{"formula": "Ru(0001), with a quarter layer of O in hcp hollows (2×2)", "case": "band of the antisymmetric W-F stretch of F bonded to Ru and W (one mode per cell) at the reacting site after the step WF6 → WF5* + F*, 1.0 nm² cell", "xc": "rev-vdW-DF2", "remark": "not checked against measurements; the product may have lower forms", "I_IR per cell (E ⊥ surface) [km/mol]": 1.2}
{"formula": "wurtzite AlN", "sg": "P63mc", "case": "Ca on Al's site next to Li on Al's site, charge 0, spin 1/2, about C1 symmetry, nucleus: Ca with 5 N at 2.21 to 2.89 Å, part of the defect, 2.48 Å from the atom with the most spin", "xc": "DFT-HSE06", "remark": "the isotropic part lacks core polarization", "⁴³Ca principal hyperfine constant A_1 (smallest in magnitude) [MHz]": -3.60, "⁴³Ca hyperfine tensor eigenvalue of intermediate absolute value [MHz]": -3.63, "largest-magnitude principal value of the ⁴³Ca hyperfine tensor [MHz]": -8.11}
{"formula": "zinc-blende CdTe", "sg": "F-43m", "case": "Ba on Cd's site", "xc": "DD-RSH-CAM", "remark": "a charge may not be stable; a further charge may be stable", "highest stable charge q [e]": 2, "lower limit of the stable charge states [e]": 0.00}
{"formula": "clean (111) surface of copper", "case": "O atom (in C4FeO4; bonded to C; one of 4 alike) of reacted Fe(CO)5 (split into C4FeO4 (on Cu) and CO (on Cu)), coverage = 1.14/nm2", "xc": "RPBE ΔSCF on r2SCAN+rVV10 geometries", "remark": "not checked against measurements; other products may be lower", "ΔE_B(O 1s) + Φ(adsorbate-free surface), relative to the average over 5 O bonded to C in gaseous Fe(CO)5 [eV]": -3.66}